[HSE06 hybrid DFT] Ge3Si9N16 (P-6): calculated band gap Eg = 5.3 eV
[HSE06 hybrid DFT] inverse spinel MgGa2O4 (Imma): calculated band gap Eg = 4.5 eV
[HSE06 hybrid DFT] Rb2TeCl4 (I4/mmm): calculated band gap Eg = 3.1 eV
[DD-r²SCANH] CaMgAlPN4 (I-4): calculated band gap Eg = 6.1 eV
[r2SCAN meta-GGA] Mn3FeCo4As2 (I4/mmm): calculated band gap Eg = 0.0 eV
[HSEsol] CuMg7Hg23BS32 (Cm): calculated band gap Eg = 1.0 eV
[r²SCAN+rVV10] Cs2Cu2MgI6 (P21/m): calculated band gap Eg = 2.4 eV
[r²SCAN+rVV10] PbSc2ZrS6 (C2/m): calculated band gap Eg = 1.8 eV
[r2SCAN meta-GGA] Hf3Co8Ni4 (Fm-3m): calculated band gap Eg = 0.0 eV
[HSE06+D3] InGaAl2Sb4 (I-42m): calculated band gap Eg = 1.3 eV
[HSE06 hybrid DFT] Bi2ZnO4 (P21/c): calculated band gap Eg = 3.8 eV
[HSE06 with spin-orbit coupling] Ag2MgSiTe4 (I-4): calculated band gap Eg = 1.6 eV
[r²SCAN+rVV10] senarmontite (Sb2O3): calculated band gap Eg = 3.4 eV [measured: band gap = 4.2 eV (senarmontite)]
[HSE06 hybrid DFT] Ag2BiIF4 (P4/mmm): calculated band gap Eg = 1.4 eV
[HSE06 hybrid DFT] cubic CoO (Fm-3m): calculated band gap Eg = 3.6 eV
[G0W0 with spin-orbit coupling] Mg5Tl2In12Si5As4P20 (I-4): calculated band gap Eg = 0.9 eV
[HSE06 hybrid DFT] VS (P42/mcm): calculated band gap Eg = 1.8 eV
[DFT (PBEsol)] CaYNiGa3 (I-4m2): calculated band gap Eg = 0.0 eV
[r2SCAN meta-GGA] Mo4PdInN2 (P2/m): calculated band gap Eg = 0.0 eV
[an optimally tuned hybrid with spin-orbit coupling] SnHPO3 (Cmce): calculated band gap Eg = 5.8 eV
[HSE06 hybrid DFT] GeNb2Mo2S8 (Cmce): calculated band gap Eg = 1.1 eV
[HSE06+D3] CdAl2SeS3 (Pnma): calculated band gap Eg = 3.0 eV
[HSE06 hybrid DFT] CsRbSiTe3 (C2/m): calculated band gap Eg = 1.7 eV
[r2SCAN meta-GGA] Hf3SnO8 (C2/c): calculated band gap Eg = 4.7 eV
[HSE06 hybrid DFT] NaSr4SnSe4 (P-4): calculated band gap Eg = 0.8 eV
[HSE06 hybrid DFT] CsCu2PS4 (Pmn21): calculated band gap Eg = 2.6 eV
[r2SCAN meta-GGA] Mo2Pd (I4/mmm), no spin: calculated band gap Eg = 0.0 eV
[HSE06 hybrid DFT] Bi2O3 (Pa-3): calculated band gap Eg = 4.0 eV [measured: Bi2O3 (α, P21/c): band gap = 2.84 eV (powder)]
[HSE06 hybrid DFT] K4MgWN4 (I222): calculated band gap Eg = 3.0 eV
[HSE06 hybrid DFT] AlZrNbO6 (P321): calculated band gap Eg = 4.8 eV
[HSE06 hybrid DFT] Ag2CuAl2V3O12 (C2/c): calculated band gap Eg = 2.0 eV
[GW (G0W0@r²SCAN)] MgMoN2 (P63/mmc), start: r²SCAN: calculated band gap Eg = 1.3 eV